DFT results

| Crystal | Space group | Case | Theory | Remark | Formation energy [eV] |
|---|---|---|---|---|---|
| NbTaK2O6 | P4/mmm, no. 123 | neutral interstitial hydrogen, 30-atom simulation cell, with respect to the elemental phases | DFT (r2SCAN) | doubtful: it includes the strain energy of another functional's geometry | 0.74 |
| ThNi2 | Fd-3m | neutral B interstitial, 24-atom cell, Th-rich | PET-OMat-S (machine-learned potential) | - | 0.57 |
| SnGe3SSe3 | Pm, no. 6 | neutral missing selenium atom (next to 1 Ge and 2 Sn), 32-atom simulation cell, with respect to the elemental phases | MACE-MPA-0 (machine-learned potential) | doubtful: it includes the strain energy of another functional's geometry | 1.95 |
| tantalum disulfide | - | neutral missing sulfur atom in a sheet, 36-atom supercell, S-rich conditions | DFT (LDA) | doubtful | 2.43 |
| CuTh2 | I4/mcm, no. 140 | neutral native copper interstitial, 24-atom supercell, Th-rich conditions | PET-OMat-S (machine-learned potential) | - | 1.27 |
| MoWS2Se2 | P3m1, no. 156 | neutral missing sulfur atom (next to 3 W), (0001) biaxial strain ε = -1.5%, 24-atom cell, relative to the pure elements | DFT-PBE | doubtful: it includes the strain energy of another functional's geometry | 3.22 |
| Al3PAs2 | I-4m2 | neutral As-on-Al antisite (next to 4 As), 30-atom cell, from the pure elements | MS2 | doubtful: it includes the strain energy of another functional's geometry | 2.77 |
| RhRu3 | P-6m2, no. 187 | neutral ruthenium-on-rhodium antisite defect, 36-atom supercell, Ru-rich conditions | r2SCAN+SOC | doubtful: it includes the strain energy of another functional's geometry | -0.05 |
| WTa2C3 | P21/m, no. 11 | neutral missing tungsten atom, 24-atom simulation cell, with respect to the elemental phases | PW91 | doubtful: it includes the strain energy of another functional's geometry | 0.91 |
| cubic Laves phase Pt2Sr | - | neutral missing platinum atom, 24-atom supercell, Pt-rich conditions | DFT-PBEsol | - | 2.16 |
| manganese(II) oxide | R-3m, no. 166 | neutral missing oxygen atom, 28-atom supercell, Mn-rich conditions | DFT-PBEsol | - | 1.57 |
| lithium zinc antimonide | Cmc21, no. 36 | neutral missing antimony atom, 24-atom simulation cell, with respect to the elemental phases | DFT (LDA) | - | 2.57 |
| Zn3CdMg2O6 | Cm, no. 8 | neutral cadmium-on-magnesium antisite defect (site 1 of 2), 24-atom simulation cell, with respect to the elemental phases | DFT (r2SCAN) | doubtful: it includes the strain energy of another functional's geometry | 3.52 |
| SnTi3S8 | P-3m1, no. 164 | neutral tin-on-sulfur antisite defect (next to 3 Ti), 36-atom simulation cell, with respect to the elemental phases | DFT (LDA) | doubtful: it includes the strain energy of another functional's geometry | 0.67 |
| GaIn3N3As | P3m1, no. 156 | neutral missing gallium atom, 32-atom simulation cell, with respect to the elemental phases | DFT (r2SCAN) | doubtful | 3.28 |
| cadmium metastannate | R32, no. 155 | neutral missing oxygen atom (4-fold site), 30-atom simulation cell, with respect to the elemental phases | rVV10 | doubtful: it includes the strain energy of another functional's geometry | 3.32 |
| A15 PbNb3 | Pm-3n, no. 223 | neutral missing lead atom, 32-atom supercell, Pb-rich conditions | PET-OMat-S (machine-learned potential) | - | 2.88 |
| GaAl2In3N6 | P31m, no. 157 | neutral gallium-on-aluminum antisite defect, 36-atom simulation cell, with respect to the elemental phases | DFT-PBEsol | - | 1.65 |
| NiCoSi4 | R-3m, no. 166 | neutral silicon-on-cobalt antisite defect, 24-atom simulation cell, with respect to the elemental phases | DFT (LDA) | - | 3.80 |
| cesium tetrafluorobromate | Immm, no. 71 | neutral missing cesium atom, 24-atom simulation cell, with respect to the elemental phases | DFT-PBE | doubtful: it includes the strain energy of another functional's geometry | 5.47 |
| SnMoS4 | P-6m2 | neutral S vacancy (next to 3 Mo), 24-atom cell, from the pure elements | MACE-MPA-0 (machine-learned potential) | doubtful: it includes the strain energy of another functional's geometry | 2.79 |
| MoTaS4 | P-3m1, no. 164 | neutral missing sulfur atom (site 2 of 4), 36-atom simulation cell, with respect to the elemental phases | PBE+D3(BJ) | - | 3.22 |
| Ga5N2As3 | Cm, no. 8 | neutral missing arsenic atom (site 1 of 2), 30-atom simulation cell, with respect to the elemental phases | MACE-MPA-0+D3(BJ) (machine-learned potential) | - | 1.48 |
| Ga3AlN4 | P3m1, no. 156 | neutral missing nitrogen atom (site 3 of 4), 32-atom simulation cell, with respect to the elemental phases | PET-OMat-S (machine-learned potential) | - | 2.83 |
| CuSrP | P63/mmc, no. 194 | neutral missing copper atom, 24-atom simulation cell, with respect to the elemental phases | PET-OMat-S (machine-learned potential) | - | 0.60 |
| In8PAs7 | R3, no. 146 | neutral phosphorus-on-arsenic antisite defect (site 2 of 3), 32-atom simulation cell, with respect to the elemental phases | TPSS | doubtful: it includes the strain energy of another functional's geometry | 0.07 |
| In4P3As | R3m, no. 160 | neutral missing indium atom (site 3 of 4), biaxial ε_∥ = +1% in (0001) ({111} in cubic indices), 32 atoms/cell, μ_i from the pure elements | DFT-PBEsol | - | 3.95 |
| AlB2-type zirconium diboride | - | neutral missing zirconium atom, 24-atom supercell, B-rich conditions | DFT (r2SCAN) | - | 2.65 |
| Ge3Si3N8 | Pm, no. 6 | neutral missing silicon atom (site 3 of 3), 28-atom simulation cell, with respect to the elemental phases | rev-vdW-DF2 | doubtful: it includes the strain energy of another functional's geometry | 11.43 |
| Ti5Te4 | I4/m | neutral Ti interstitial, 27-atom cell, Te-rich | PET-OMat-S (machine-learned potential) | - | 2.82 |
| IrSrO3 | Cmcm, no. 63 | neutral missing strontium atom, 30-atom simulation cell, with respect to the elemental phases | MACE-MPA-0 (machine-learned potential) | - | 4.87 |
| Y2PF3 | Cmmm, no. 65 | neutral missing phosphorus atom, 24-atom simulation cell, with respect to the elemental phases | SevenNet-0 (machine-learned potential) | - | 3.40 |